tetragonal BaYPt2 (space group #123) was studied in DFT (PBEsol), where its bulk modulus K equals 76 GPa.
Within MACE-MPA-0 (machine-learned potential), La2OSe2 (space group Ibam) is found to have a bulk modulus K of 73 GPa.
Ga4AlAs2Bi3 (space group Imm2) was studied in PET-OMat-S (machine-learned potential), where its bulk modulus K equals 42 GPa.
Within DFT (PBEsol), Gd3Pd5RhIn3 (space group Imm2) is found to have a bulk modulus K of 119 GPa.
Within DFT-LDA, tetragonal Cd2GeSiAs4 (space group #82) is found to have a bulk modulus K of 68 GPa.
Within DFT (PBEsol), tetragonal Cd4AsPAt2 (space group #82) is found to have a bulk modulus K of 35 GPa.
monoclinic CdHg4S3Te2 (space group #8) was studied in Stillinger-Weber (force field), where its bulk modulus K equals 56 GPa.
rhombohedral Cd3Zn2S3Se2 (space group #160) was studied in Stillinger-Weber (force field), where its bulk modulus K equals 67 GPa.
monoclinic PbSi5 (space group #12) was studied in MACE-MPA-0 (machine-learned potential), where its bulk modulus K equals 69 GPa.
Within DFT (PBEsol), cubic Lu4C3 (space group #220) is found to have a bulk modulus K of 104 GPa.
Within DFT (PBEsol), monoclinic Zn4Cd2Te5Se (space group #8) is found to have a bulk modulus K of 48 GPa.
Within HSE06 hybrid DFT, cubic HgYAuGa (space group #216) is found to have a bulk modulus K of 82 GPa.
cubic lithium orthoantimonate (Li3SbO4) (space group #218) was studied in MACE-MPA-0 (machine-learned potential), where its bulk modulus K equals 50 GPa.
Within DFT (PBEsol), MnGe4 (space group Im-3m) is found to have a bulk modulus K of 75 GPa.
tetragonal Ca4P2O (space group #139) was studied in DFT (PBEsol), where its bulk modulus K equals 66 GPa.
Within PET-OMAD-S (machine-learned potential), trigonal CoPd2Al3 (space group #164) is found to have a bulk modulus K of 164 GPa.